DFT results

gaseous SnCl3(thf), name: trichloro(tetrahydrofuran)tin by ωB97M-V//ωB97X-D3(BJ) (remark: not checked against measurements) => adiabatic ionization energy 6.72 eV
thermal ALD CoSi film deposited on the cobalt/silicon-terminated (100) face of CoSi by pulsing Co(Me-amd)2 first and Si<sub>3</sub>H<sub>8</sub> second, doses: 10 Pa for 2 s then 100 Pa for 10 s, with 5 s purges, Me-amd: N,N'-dimethylacetamidinate by a mean-field microkinetic model on optB88-vdW//rev-vdW-DF2 (worse than guessing on published processes) (remark: this model missed its lab check; growth from the precursor alone may be false; the precursor already loosens a ligand as it lands; the model has no sink for the precursor's carbon, so any that stays limits growth; unlimited, CVD-like growth from an endless supply of gas, off the film's composition, with solid C favoured) => net Co growth per cycle (100 °C) 4.2 atoms/nm², net Si growth per cycle (100 °C) 8.4 atoms/nm², net Co growth per cycle (300 °C) 5900 atoms/nm², net Si growth per cycle (300 °C) 12000 atoms/nm², net Co growth per cycle (400 °C) 38000 atoms/nm², net Si growth per cycle (400 °C) 75000 atoms/nm²
wet-etch step in which aqueous HF<sub>2</sub>⁻ breaks the Ge-O bond of the SiGe cluster model GeH<sub>2</sub>(SiH<sub>3</sub>)-OH, associative pathway, 3 additional explicit waters, etchant concentration 1 mol/L by PBE0-D3(BJ)/SMD//B3LYP-D4 (remark: this method missed its lab check) => Gibbs energy of the reactant complex relative to the separated reactants (25 °C) 19.2 kJ/mol, Gibbs energy of the first intermediate relative to the separated reactants (adduct, 25 °C) 42.3 kJ/mol, Gibbs energy of the second transition state relative to the separated reactants (2 H transfers, 25 °C) 50.1 kJ/mol, Gibbs energy of the second intermediate relative to the separated reactants (adduct, 25 °C) 24.7 kJ/mol, Gibbs energy of the product complex relative to the separated reactants (25 °C) 16.4 kJ/mol
Pt2Si3 (P63/mmc), r2SCAN structure by HSE06 => ballistic conductance per area (across the (0001) plane) 0.492 ×10¹⁵ S/m², ballistic conductance per area (across the (10-10) plane) 0.622 ×10¹⁵ S/m², ballistic conductance per area (across the (11-20) plane) 0.619 ×10¹⁵ S/m², ballistic conductance per area (across the (10-11) plane) 0.611 ×10¹⁵ S/m²